Relaxed structures from a DFT study of these cases:
- a Si dangling bond (backed by three N) with Sb in place of the Si near the interface of Si3N4 on the polar faces of Al0.25Ga0.75N
- a Si dangling bond (backed by three N) near the interface of Si3N4 on the polar faces of Al0.25Ga0.75N

They can include metastable forms and reference structures, such as a clean host or a free molecule. Learned potentials proposed many of the starting structures, and made any amorphous part.

A periodic cell (Al20Ga55H20N146SbSi49, charge +1, net moment 1 μB), relaxed in r2SCAN:
291
Lattice="11.4786 0 0 -0.4415 11.4701 0 -0.3003 -0.2072 23.7841" pbc="T T T"
H 7.297 10.298 0.026
N 10.199 1.199 0.479
N 0.042 6.636 0.543
N 9.179 4.406 0.695
N 6.993 1.98 0.773
N 3.838 2.72 0.83
N 0.755 3.525 0.843
N 6.094 5.026 0.769
N 2.128 8.901 0.841
N 10.565 9.682 0.826
N 4.301 11.084 0.779
N 1.638 0.42 0.934
N 3.105 5.809 0.93
N 8.305 7.37 0.936
N 5.247 8.045 0.911
N 7.472 10.422 1.012
Ga 8.74 2.494 1.26
Ga 10.142 7.863 1.348
Al 9.253 10.968 1.326
Ga 6.54 0.279 1.426
Ga 3.357 0.9 1.443
Al 0.409 1.679 1.361
Ga 5.693 3.185 1.406
Ga 10.958 4.871 1.415
Ga 1.798 7.051 1.379
Al 0.843 10.193 1.418
Ga 2.587 4.104 1.462
Ga 7.837 5.571 1.461
Al 4.764 6.272 1.454
Ga 3.904 9.333 1.501
Ga 6.986 8.634 1.558
N 9.231 10.94 3.238
N 0.362 1.756 3.272
N 8.793 2.515 3.257
N 10.969 4.847 3.319
N 10.107 7.844 3.299
N 0.865 10.08 3.324
N 6.53 0.209 3.37
N 3.493 0.958 3.384
N 5.666 3.322 3.357
N 2.58 4.06 3.404
N 7.828 5.547 3.376
N 4.826 6.33 3.371
N 1.74 7.114 3.37
N 3.9 9.323 3.422
N 6.95 8.615 3.46
Ga 1.688 0.448 3.928
Ga 10.103 1.243 3.949
Ga 7 2.014 3.941
Al 3.045 5.831 3.933
Ga 10.552 9.653 3.937
Ga 3.906 2.756 3.993
Ga 0.811 3.519 3.972
Ga 9.205 4.287 3.961
Al 6.089 5.058 3.98
Ga -0.028 6.612 3.999
Ga 8.335 7.344 3.986
Al 5.218 8.08 4.02
Al 2.14 8.859 4
Ga 7.458 10.437 3.976
Ga 4.347 11.147 4.037
N 1.698 0.463 5.896
N 10.102 1.23 5.898
N 6.992 1.96 5.906
N 3.9 2.753 5.932
N 0.78 3.546 5.924
N 9.257 4.301 5.906
N 6.11 5.045 5.863
N 3.002 5.846 5.854
N -0.026 6.561 5.946
N 8.34 7.362 5.918
N 5.194 8.131 5.896
N 2.168 8.855 5.899
N 10.541 9.654 5.885
N 7.426 10.458 5.925
N 4.373 11.132 5.986
Al 6.551 0.215 6.536
Ga 8.766 2.501 6.518
Ga 5.673 3.261 6.539
Ga 2.574 4.053 6.527
Al 10.987 4.804 6.527
Ga 7.877 5.559 6.502
Ga 4.778 6.322 6.522
Al 1.726 7.098 6.496
Ga 10.118 7.876 6.535
Ga 6.98 8.646 6.508
Al 3.897 9.368 6.526
Ga 9.215 10.919 6.546
Ga 3.458 0.967 6.567
Ga 0.39 1.74 6.564
Ga 0.837 10.148 6.554
N 6.541 0.218 8.439
N 10.997 4.792 8.422
N 7.832 5.556 8.437
N 1.732 7.099 8.384
N 3.928 9.332 8.416
N 3.427 1.005 8.529
N 0.423 1.702 8.535
N 8.762 2.504 8.46
N 5.636 3.286 8.496
N 2.616 4.009 8.487
N 4.833 6.318 8.48
N 10.111 7.914 8.476
N 6.95 8.628 8.451
N 0.853 10.196 8.527
N 9.217 10.918 8.497
Ga 9.204 4.313 9.031
Ga -0.034 6.606 9.026
Ga 8.32 7.362 9.015
Al 5.227 8.093 9.03
Ga 10.093 1.239 9.112
Ga 6.986 2 9.095
Al 3.904 2.76 9.104
Ga 0.847 3.519 9.133
Al 6.112 5.035 9.052
Ga 3.027 5.817 9.089
Ga 2.16 8.861 9.112
Ga 7.433 10.41 9.082
Ga 4.314 11.137 9.065
Al 1.725 0.458 9.173
Ga 10.565 9.696 9.187
N 6.133 5.006 10.946
N -0.012 6.647 10.949
N 8.348 7.385 10.926
N 5.216 8.091 10.919
N 3.908 2.769 11.007
N 9.199 4.314 10.957
N 2.972 5.844 11.037
N 7.436 10.413 11.045
N 4.266 11.053 11.007
N 1.699 0.461 11.106
N 10.075 1.299 11.059
N 7.044 1.982 11.069
N 0.824 3.498 11.135
N 2.186 8.81 11.08
N 10.565 9.759 11.208
Ga 10.974 4.87 11.517
Ga 6.471 0.168 11.585
Al 8.79 2.58 11.581
Ga 5.676 3.235 11.628
Ga 7.865 5.623 11.579
Ga 4.788 6.276 11.554
Ga 10.104 7.906 11.595
Ga 6.988 8.601 11.56
Al 3.933 9.272 11.603
Ga 3.49 0.975 11.708
Al 0.357 1.711 11.657
Al 1.678 7.074 11.667
Ga 9.137 11.027 11.746
Ga 2.608 4.062 11.779
Ga 0.949 10.12 11.861
H 0.23 1.513 13.236
H 3.796 1.151 13.3
N 6.086 -0.008 13.416
N 8.943 2.947 13.394
N 10.801 5.205 13.447
N 8.08 5.773 13.499
N 5.011 6.114 13.456
N 1.405 7.153 13.539
N 9.997 7.824 13.493
N 6.983 8.289 13.453
N 4.063 8.696 13.559
N 5.575 3.149 13.724
N 2.955 4.279 13.657
N 9.015 -0.001 13.803
N 1.58 9.834 13.812
H 6.548 3.391 13.947
H -0.008 4.539 13.862
Si 9.158 4.568 13.924
H 4.268 9.635 13.944
Si 8.399 7.418 13.993
Si 5.493 7.622 14.038
Si -0.202 6.846 14.095
Si 4.559 4.658 14.206
H 0.447 2.647 14.275
Si 2.389 8.346 14.307
H 9.313 10.969 14.349
Si 5.574 1.338 14.417
Si 6.948 11.192 14.476
Si 8.828 1.715 14.561
N 0.554 3.38 14.993
N 7.242 1.39 15.131
Si 2.171 3.899 15.112
Si 0.891 10.602 15.1
N 1.514 0.803 15.379
N 10.664 10.64 15.532
N 9.225 4.342 15.603
N 3.361 2.739 15.71
N 8.464 7.859 15.713
N 4.644 0.465 15.769
N 10.081 1.831 15.777
N -0.364 6.799 15.849
N 5.696 7.658 15.758
N 6.583 10.191 15.79
N 4.71 4.836 15.947
Si 10.625 3.444 16.014
N 2.809 8.041 16.004
Si -0.111 0.801 16.135
Si 3.01 1.177 16.142
H 9.232 5.2 16.138
N 1.946 5.253 16.247
Si 7.036 8.611 16.278
Si 9.828 7.59 16.72
Si 4.371 7.932 16.741
N 1.283 10.014 16.741
Si 4.527 3.344 16.834
Si 5.253 10.871 16.766
H 6.411 2.066 16.921
Si 3.439 5.397 17.048
Si 0.491 5.746 16.995
Si -0.361 10.192 17.145
Si 2.508 9.163 17.441
N 4.244 9.575 17.388
N 11.083 4.188 17.463
N 5.697 2.381 17.585
N 2.582 1.353 17.792
N 10.295 8.91 17.789
N -0.139 0.296 17.867
N 9.408 6.411 17.88
N 6.836 0.13 18.026
N 4.058 6.703 17.951
N 7.086 8.777 18.008
N 3.487 4.01 18.057
H 2.006 0.625 18.187
Sb 7.526 5.827 18.178
N 0.553 6.726 18.448
H 8.79 2.092 18.463
Si 7.363 10.386 18.73
Si 2.657 2.736 18.79
Si 10.084 3.838 18.9
Si 5.892 1.275 19.006
N 9.665 2.166 18.976
N 8.365 4.316 19.198
Si 10.5 6.446 19.205
N 2.088 8.841 19.18
Si 10.382 0.661 19.29
N 8.969 10.666 19.36
Si 10.076 9.296 19.465
Si 6.492 8.187 19.576
Si 4.256 6.288 19.672
N 4.952 -0.065 19.803
N 1.282 3.024 19.826
Si 1.562 7.263 19.768
N 10.899 4.946 19.942
N 3.805 2.311 19.974
N 5.444 4.921 19.995
N 2.542 5.876 20.128
N 7.499 6.928 20.132
N 9.788 7.74 20.138
N 4.896 7.93 20.127
N 6.38 2.448 20.25
N 6.631 9.796 20.176
Si 7.173 3.952 20.34
N 2.121 0.309 20.366
N -0.061 9.849 20.445
Si 1.706 10.055 20.429
Si 1.107 4.648 20.475
Si 3.756 0.749 20.648
Si 4.893 3.388 20.597
Si 4.761 9.761 20.664
Si 1.116 1.591 20.92
N 10.984 0.914 21.015
H -0.432 10.639 20.994
N 0.601 7.356 21.362
Si 8.665 7.368 21.403
H 0.116 8.254 21.363
N 3.12 9.87 21.531
Si 7.244 10.122 21.785
N 8.357 0.297 22.026
N 7.362 4.295 22.049
N 0.76 4.838 22.185
N 9.528 6.029 22.241
N 8.198 8.772 22.199
N 4.06 0.945 22.324
N 4.508 3.661 22.254
N 5.514 10.157 22.26
H 7.563 0.838 22.391
Si 9.807 1.252 22.396
N 1.669 2.306 22.393
N 10.113 3.033 22.384
H 5.509 6.136 22.384
Si -0.184 6.239 22.522
Si 8.964 4.389 22.717
Si 5.767 4.745 22.808
Si 4.034 10.835 22.821
Si 3.424 2.421 22.897
Si 0.373 3.353 22.908
H 1.909 8.682 23.604
H 10.214 9.456 23.587
H 7.935 7.316 23.713
H 4.978 7.899 23.675

A periodic cell (Al20Ga55H20N146SbSi49, charge +2), relaxed in r2SCAN:
291
Lattice="11.4786 0 0 -0.4415 11.4701 0 -0.3003 -0.2072 23.7841" pbc="T T T"
H 7.279 10.31 0.021
N 10.198 1.201 0.476
N 0.038 6.636 0.541
N 9.178 4.408 0.691
N 6.99 1.983 0.781
N 3.834 2.723 0.831
N 0.75 3.527 0.842
N 6.089 5.029 0.768
N 2.126 8.904 0.834
N 10.562 9.684 0.816
N 4.298 11.088 0.78
N 8.301 7.372 0.922
N 5.242 8.047 0.904
N 1.638 0.427 0.961
N 3.095 5.809 0.965
N 7.467 10.424 1.006
Ga 8.74 2.499 1.256
Ga 10.134 7.864 1.339
Al 9.248 10.968 1.319
Ga 6.539 0.278 1.429
Ga 3.371 0.904 1.45
Al 0.393 1.691 1.364
Ga 5.691 3.192 1.408
Ga 10.951 4.877 1.413
Ga 1.778 7.064 1.382
Al 0.836 10.183 1.414
Ga 2.574 4.087 1.466
Ga 7.838 5.575 1.455
Al 4.776 6.279 1.454
Ga 6.986 8.635 1.549
Ga 3.903 9.335 1.499
N 9.229 10.94 3.232
N 0.361 1.756 3.272
N 8.792 2.516 3.253
N 10.967 4.848 3.318
N 10.105 7.845 3.293
N 0.864 10.083 3.318
N 6.529 0.21 3.37
N 3.49 0.96 3.386
N 5.664 3.322 3.358
N 2.579 4.063 3.405
N 7.826 5.549 3.371
N 4.821 6.33 3.368
N 1.739 7.115 3.367
N 3.898 9.324 3.419
N 6.948 8.615 3.452
Ga 1.685 0.448 3.933
Ga 10.098 1.241 3.947
Ga 7 2.014 3.941
Al 3.043 5.833 3.938
Ga 10.547 9.653 3.933
Ga 3.907 2.758 3.995
Ga 0.805 3.521 3.973
Ga 9.202 4.288 3.958
Al 6.089 5.058 3.978
Ga -0.033 6.612 3.997
Ga 8.333 7.345 3.981
Al 5.217 8.083 4.017
Al 2.14 8.862 3.999
Ga 7.457 10.436 3.973
Ga 4.347 11.146 4.038
N 1.697 0.463 5.897
N 10.101 1.23 5.895
N 6.991 1.96 5.906
N 3.898 2.754 5.933
N 0.78 3.545 5.923
N 9.256 4.301 5.904
N 6.108 5.045 5.861
N 3.001 5.846 5.855
N -0.026 6.561 5.944
N 8.339 7.361 5.914
N 5.193 8.13 5.894
N 2.167 8.854 5.897
N 10.541 9.654 5.881
N 7.426 10.458 5.921
N 4.371 11.132 5.986
Al 6.551 0.215 6.533
Ga 8.766 2.501 6.516
Ga 5.674 3.261 6.538
Ga 2.573 4.053 6.528
Al 10.986 4.804 6.524
Ga 7.877 5.559 6.499
Ga 4.778 6.322 6.522
Al 1.724 7.098 6.496
Ga 10.116 7.876 6.532
Ga 6.98 8.645 6.504
Al 3.897 9.367 6.525
Ga 9.215 10.918 6.542
Ga 3.457 0.966 6.567
Ga 0.388 1.739 6.563
Ga 0.835 10.147 6.553
N 6.541 0.216 8.437
N 10.997 4.791 8.421
N 7.832 5.554 8.435
N 1.732 7.097 8.386
N 6.95 8.626 8.448
N 3.927 9.331 8.415
N 3.428 1.004 8.531
N 0.424 1.701 8.535
N 8.763 2.502 8.458
N 5.636 3.284 8.498
N 2.617 4.007 8.49
N 4.832 6.316 8.481
N 10.111 7.912 8.474
N 0.853 10.195 8.527
N 9.218 10.917 8.494
Ga 9.204 4.312 9.027
Al 6.113 5.034 9.048
Ga -0.035 6.605 9.022
Ga 8.32 7.361 9.011
Al 5.228 8.092 9.027
Ga 10.093 1.237 9.11
Ga 6.988 1.997 9.089
Al 3.904 2.757 9.101
Ga 0.846 3.517 9.13
Ga 3.027 5.815 9.087
Ga 2.159 8.86 9.108
Ga 7.435 10.408 9.076
Ga 4.315 11.135 9.061
Al 1.724 0.456 9.171
Ga 10.564 9.694 9.182
N 6.136 5.003 10.947
N -0.011 6.644 10.948
N 8.348 7.382 10.924
N 5.217 8.086 10.919
N 3.91 2.765 11.012
N 9.199 4.312 10.955
N 2.976 5.839 11.046
N 7.44 10.409 11.041
N 4.269 11.05 11.007
N 1.7 0.459 11.108
N 10.077 1.298 11.059
N 7.045 1.978 11.067
N 0.827 3.498 11.138
N 2.186 8.806 11.079
N 10.565 9.755 11.207
Ga 10.972 4.869 11.513
Ga 4.795 6.274 11.547
Ga 6.475 0.161 11.578
Al 8.792 2.578 11.578
Ga 5.683 3.231 11.617
Ga 7.87 5.622 11.571
Ga 10.103 7.903 11.589
Ga 6.99 8.6 11.555
Al 3.933 9.268 11.598
Ga 3.492 0.966 11.705
Al 0.357 1.71 11.658
Al 1.677 7.072 11.661
Ga 9.139 11.025 11.742
Ga 2.612 4.055 11.762
Ga 0.947 10.116 11.851
H 0.233 1.527 13.24
H 3.804 1.15 13.3
N 6.098 -0.018 13.412
N 8.935 2.947 13.392
N 10.794 5.203 13.444
N 8.074 5.776 13.499
N 5.014 6.109 13.46
N 1.411 7.136 13.543
N 9.995 7.812 13.49
N 6.98 8.29 13.451
N 4.061 8.69 13.559
N 5.586 3.143 13.736
N 2.979 4.274 13.677
N 9.025 -0.007 13.801
N 1.571 9.818 13.811
H 6.566 3.376 13.941
H -0.019 4.533 13.857
Si 9.153 4.566 13.927
H 4.265 9.629 13.943
Si 8.395 7.423 14.002
Si 5.492 7.63 14.043
Si -0.206 6.836 14.101
Si 4.598 4.65 14.224
H 0.456 2.658 14.278
Si 2.389 8.341 14.308
H 9.326 10.967 14.346
Si 5.596 1.327 14.409
Si 6.961 11.178 14.475
Si 8.836 1.711 14.556
N 0.553 3.395 14.994
N 7.251 1.378 15.129
Si 2.153 3.929 15.138
Si 0.889 10.595 15.099
N 1.52 0.8 15.368
N 10.665 10.641 15.528
N 9.221 4.342 15.604
N 3.335 2.766 15.727
N 8.465 7.863 15.714
N 4.648 0.482 15.759
N 10.088 1.834 15.768
N 5.694 7.657 15.76
N 6.582 10.185 15.79
N -0.361 6.802 15.851
Si 10.62 3.449 16.021
N 4.727 4.836 15.958
N 2.812 8.04 16.006
Si -0.111 0.8 16.132
Si 3.014 1.175 16.126
H 9.196 5.189 16.157
N 1.953 5.273 16.259
Si 7.036 8.604 16.294
Si 9.827 7.591 16.728
Si 4.374 7.936 16.749
N 1.281 10.014 16.738
Si 4.546 3.349 16.846
Si 5.26 10.878 16.767
H 6.425 2.065 16.93
Si 0.485 5.755 17.009
Si 3.45 5.407 17.06
Si -0.365 10.192 17.146
N 4.232 9.587 17.372
N 11.089 4.19 17.466
Si 2.499 9.164 17.451
N 5.696 2.367 17.586
N 2.585 1.357 17.778
N 10.295 8.913 17.788
N -0.134 0.301 17.863
N 9.42 6.407 17.883
N 6.833 0.122 18.031
N 4.063 6.71 17.959
N 7.071 8.768 18.018
H 1.969 0.643 18.144
N 3.488 4.004 18.05
Sb 7.529 5.864 18.234
H 8.779 2.105 18.49
N 0.565 6.734 18.455
Si 7.362 10.37 18.738
Si 2.658 2.73 18.795
Si 10.083 3.848 18.907
Si 5.891 1.267 19.018
N 9.672 2.171 18.971
N 8.373 4.32 19.215
Si 10.505 6.47 19.212
N 2.088 8.845 19.183
Si 10.377 0.66 19.286
N 8.971 10.663 19.356
Si 10.087 9.287 19.479
Si 6.485 8.163 19.609
Si 4.254 6.301 19.688
N 4.955 -0.07 19.808
N 1.294 3.026 19.832
Si 1.566 7.269 19.785
N 10.918 4.958 19.937
N 3.819 2.302 19.961
N 5.424 4.914 19.989
N 2.545 5.873 20.126
N 9.836 7.75 20.148
N 4.867 7.951 20.129
N 7.443 6.889 20.155
N 6.626 9.789 20.181
N 6.382 2.45 20.25
Si 7.177 3.956 20.347
N 2.125 0.319 20.353
N -0.051 9.867 20.448
Si 1.703 10.062 20.431
Si 1.118 4.654 20.478
Si 3.758 0.745 20.65
Si 4.892 3.386 20.6
Si 4.759 9.754 20.668
Si 1.114 1.59 20.919
N 10.983 0.918 21.012
H -0.423 10.655 20.997
Si 8.657 7.362 21.345
N 0.644 7.367 21.392
H 0.129 8.248 21.373
N 3.114 9.883 21.536
Si 7.249 10.113 21.784
N 8.357 0.295 22.022
N 7.355 4.288 22.057
N 0.768 4.836 22.189
N 9.532 6.026 22.223
N 8.201 8.761 22.181
N 4.061 0.949 22.325
N 4.5 3.66 22.256
N 5.513 10.156 22.265
H 7.559 0.837 22.376
Si 9.804 1.253 22.39
N 1.663 2.295 22.401
N 10.111 3.034 22.38
H 5.497 6.134 22.378
Si -0.183 6.241 22.514
Si 8.964 4.397 22.71
Si 5.766 4.746 22.806
Si 4.036 10.837 22.821
Si 3.422 2.42 22.898
Si 0.367 3.353 22.905
H 1.904 8.677 23.597
H 10.205 9.452 23.577
H 7.939 7.32 23.696
H 4.976 7.903 23.668

A periodic cell (Al20Ga55H20N146SbSi49, charge +3, net moment 1 μB), relaxed in r2SCAN:
291
Lattice="11.4786 0 0 -0.4415 11.4701 0 -0.3003 -0.2072 23.7841" pbc="T T T"
H 7.348 10.268 0.02
N 10.215 1.198 0.493
N 0.051 6.637 0.554
N 9.222 4.399 0.727
N 6.135 5.007 0.747
N 7.019 1.972 0.763
N 3.875 2.735 0.801
N 0.783 3.524 0.848
N 2.144 8.905 0.823
N 10.577 9.682 0.822
N 4.308 11.09 0.764
N 1.653 0.427 0.919
N 8.315 7.365 0.939
N 5.263 8.043 0.879
N 3.105 5.802 1.042
N 7.486 10.417 1.007
Ga 8.758 2.483 1.28
Al 9.264 10.963 1.335
Ga 6.552 0.27 1.415
Ga 3.374 0.898 1.427
Al 0.418 1.67 1.368
Ga 5.726 3.17 1.413
Ga 10.986 4.87 1.442
Al 4.873 6.281 1.444
Ga 1.742 7.112 1.406
Ga 10.141 7.872 1.357
Al 0.852 10.203 1.409
Ga 2.584 4.004 1.486
Ga 7.876 5.567 1.474
Ga 3.922 9.341 1.487
Ga 7.005 8.637 1.558
N 9.24 10.933 3.24
N 0.374 1.754 3.273
N 8.802 2.508 3.264
N 10.983 4.841 3.335
N 4.821 6.315 3.341
N 10.117 7.839 3.302
N 0.875 10.074 3.312
N 6.539 0.201 3.358
N 3.501 0.96 3.368
N 5.679 3.312 3.354
N 2.598 4.067 3.399
N 7.834 5.541 3.38
N 1.76 7.099 3.359
N 3.908 9.318 3.405
N 6.954 8.605 3.454
Ga 1.699 0.442 3.93
Ga 7.011 1.999 3.947
Ga 10.561 9.65 3.942
Ga 10.112 1.234 3.957
Ga 3.928 2.742 4.001
Ga 0.812 3.509 3.988
Ga 9.211 4.277 3.972
Al 6.101 5.041 3.983
Al 3.055 5.824 3.97
Ga -0.03 6.604 4.012
Ga 8.341 7.341 3.993
Al 5.222 8.083 4.015
Al 2.152 8.865 3.998
Ga 7.464 10.432 3.978
Ga 4.356 11.146 4.03
N 1.7 0.454 5.891
N 10.103 1.223 5.899
N 6.99 1.951 5.906
N 3.899 2.747 5.931
N 0.785 3.538 5.927
N 9.257 4.293 5.91
N 6.105 5.039 5.859
N 3.002 5.838 5.863
N -0.022 6.555 5.947
N 8.339 7.354 5.918
N 5.191 8.118 5.887
N 2.167 8.842 5.891
N 10.542 9.647 5.884
N 7.425 10.449 5.921
N 4.371 11.123 5.976
Al 6.549 0.205 6.536
Ga 8.766 2.49 6.523
Ga 5.674 3.253 6.542
Ga 2.574 4.041 6.542
Al 10.986 4.796 6.532
Ga 7.876 5.552 6.505
Ga 4.781 6.315 6.534
Al 1.723 7.093 6.508
Ga 10.115 7.871 6.54
Ga 6.979 8.638 6.508
Al 3.896 9.359 6.524
Ga 9.214 10.91 6.548
Ga 3.457 0.955 6.567
Ga 0.389 1.727 6.567
Ga 0.835 10.139 6.555
N 6.532 0.206 8.436
N 10.987 4.782 8.424
N 7.821 5.544 8.436
N 1.722 7.087 8.391
N 6.939 8.616 8.447
N 3.917 9.321 8.41
N 3.419 0.993 8.526
N 0.415 1.692 8.534
N 8.755 2.492 8.46
N 5.628 3.275 8.497
N 2.608 3.997 8.496
N 4.821 6.306 8.485
N 10.101 7.902 8.476
N 0.844 10.184 8.523
N 9.209 10.907 8.495
Ga 9.192 4.301 9.031
Ga -0.048 6.596 9.03
Ga 8.309 7.352 9.014
Al 5.217 8.085 9.028
Ga 10.084 1.226 9.114
Ga 6.98 1.986 9.091
Al 3.896 2.744 9.1
Ga 0.831 3.507 9.131
Al 6.104 5.024 9.052
Ga 3.014 5.806 9.091
Ga 2.149 8.852 9.111
Ga 7.425 10.398 9.079
Ga 4.305 11.125 9.06
Al 1.714 0.446 9.171
Ga 10.554 9.684 9.185
N 6.116 4.995 10.949
N 8.327 7.371 10.925
N 5.196 8.077 10.916
N 3.896 2.751 11.01
N 9.179 4.3 10.956
N -0.036 6.634 10.951
N 7.422 10.399 11.041
N 4.252 11.039 11.002
N 1.68 0.448 11.101
N 10.061 1.287 11.061
N 7.03 1.969 11.068
N 0.806 3.487 11.139
N 2.953 5.826 11.053
N 2.164 8.793 11.079
N 10.546 9.744 11.203
Ga 10.946 4.86 11.519
Ga 4.776 6.268 11.54
Ga 6.457 0.151 11.575
Al 8.777 2.567 11.582
Ga 5.669 3.222 11.61
Ga 7.852 5.611 11.576
Ga 10.079 7.896 11.596
Ga 6.969 8.59 11.553
Al 3.911 9.259 11.594
Ga 3.471 0.947 11.706
Al 0.341 1.697 11.657
Ga 2.594 4.033 11.725
Al 1.647 7.062 11.666
Ga 9.122 11.013 11.743
Ga 0.922 10.108 11.848
H 0.223 1.524 13.242
H 3.752 1.135 13.291
N 6.083 -0.014 13.408
N 8.918 2.935 13.398
N 10.751 5.199 13.446
N 6.945 8.276 13.446
N 8.029 5.756 13.504
N 4.963 6.11 13.455
N 1.371 7.117 13.549
N 9.954 7.812 13.494
N 4.024 8.69 13.548
N 5.57 3.14 13.746
N 2.971 4.253 13.687
N 9.008 -0.014 13.8
N 1.525 9.814 13.799
H 6.554 3.374 13.934
H -0.06 4.53 13.856
Si 9.115 4.557 13.935
H 4.224 9.628 13.934
Si 8.357 7.403 14
Si 5.452 7.633 14.036
Si -0.256 6.832 14.106
Si 4.609 4.655 14.234
H 0.431 2.654 14.267
Si 2.346 8.34 14.297
H 9.307 10.956 14.348
Si 5.602 1.325 14.413
Si 6.945 11.165 14.469
Si 8.82 1.699 14.561
N 0.517 3.396 14.982
N 7.239 1.367 15.139
Si 0.846 10.585 15.092
Si 2.098 3.949 15.158
N 1.49 0.79 15.375
N 10.62 10.642 15.523
N 9.185 4.325 15.613
N 4.626 0.501 15.743
N 3.293 2.787 15.696
N 8.411 7.829 15.716
N 10.064 1.828 15.793
N 5.647 7.65 15.753
N 6.552 10.168 15.777
N -0.435 6.778 15.861
Si 10.591 3.447 16.016
N 4.706 4.854 15.957
N 2.761 8.053 15.981
Si -0.134 0.788 16.143
Si 2.99 1.181 16.106
H 9.116 5.154 16.19
N 1.913 5.298 16.243
Si 6.995 8.585 16.287
Si 4.319 7.959 16.717
N 1.22 9.991 16.727
Si 5.229 10.87 16.74
Si 4.518 3.37 16.83
Si 9.737 7.532 16.757
H 6.404 2.09 16.905
Si 3.413 5.432 17.044
Si 0.447 5.774 17.003
Si -0.424 10.159 17.13
Si 2.461 9.17 17.432
N 4.192 9.602 17.351
N -0.388 4.173 17.463
N 5.671 2.385 17.562
N 2.577 1.374 17.765
N 10.218 8.891 17.786
N -0.16 0.273 17.868
N 9.31 6.354 17.924
N 3.975 6.758 17.932
N 6.81 0.119 18.001
N 3.443 4.016 18.01
N 7.048 8.765 18.013
H 1.942 0.665 18.112
H 8.956 2.064 18.324
Sb 7.402 5.693 18.38
N 0.481 6.764 18.441
Si 7.341 10.378 18.722
Si 2.67 2.739 18.793
Si 10.167 3.823 18.92
Si 5.838 1.242 18.96
N 9.681 2.141 19.041
Si 10.438 6.437 19.207
N 2.053 8.864 19.174
Si 10.401 0.62 19.319
N 8.459 4.246 19.293
N 8.948 10.66 19.38
Si 10.048 9.283 19.469
Si 6.458 8.187 19.584
Si 4.155 6.361 19.656
N 4.926 -0.083 19.777
N 1.318 3.046 19.846
Si 1.479 7.309 19.764
N 3.901 2.342 19.915
N 5.261 5.068 19.912
N 10.938 4.957 19.958
N 2.458 5.926 20.109
N 4.842 7.983 20.109
N 6.393 2.394 20.2
N 7.442 6.914 20.187
N 9.759 7.736 20.156
N 6.622 9.801 20.175
N 2.139 0.349 20.349
N -0.072 9.868 20.426
Si 1.698 10.086 20.422
Si 4.968 3.515 20.503
Si 7.613 3.452 20.489
Si 1.14 4.69 20.481
Si 3.779 0.789 20.625
Si 4.735 9.76 20.655
Si 1.134 1.609 20.93
N 11.004 0.917 21.041
H -0.453 10.62 21.016
N 0.576 7.4 21.392
Si 8.641 7.374 21.42
H 0.079 8.29 21.404
N 3.097 9.883 21.538
Si 7.232 10.13 21.778
N 8.367 0.312 22.049
N 7.48 4.076 22.08
N 4.591 3.669 22.208
N 0.799 4.872 22.212
N 8.182 8.779 22.217
N 4.096 0.961 22.3
N 9.526 6.027 22.264
H 5.806 6.074 22.335
N 5.504 10.16 22.251
Si 9.84 1.235 22.424
N 1.721 2.334 22.39
N 10.174 3.033 22.399
H 7.606 0.809 22.535
Si -0.185 6.26 22.525
Si 9.046 4.379 22.765
Si 5.884 4.67 22.782
Si 4.029 10.841 22.802
Si 3.486 2.44 22.86
Si 0.425 3.368 22.91
H 5.018 7.927 23.645
H 1.913 8.688 23.584
H 10.213 9.454 23.583
H 7.941 7.313 23.716
